Computed values

Task: estimate the r2SCAN+rVV10 result for monoclinic C$_{10}$H$_{10}$Cl$_{4}$N$_{4}$Zn (C2/c, #15).
Answer: nearest-neighbour N–H distance 1.01 Å, nearest-neighbour C–H distance 1.08 Å, nearest-neighbour C–N distance 1.34 Å, nearest-neighbour C–Cl distance 1.73 Å, nearest-neighbour Zn–N distance 2.02 Å and nearest-neighbour Zn–Cl distance 2.27 Å